Simulation summary

| formula | symmetry | theory | calculated band gap E_g [eV] |
|---|---|---|---|
| monoclinic BNS2Y4 | P2/m, No. 10 | HISS | 0.0 |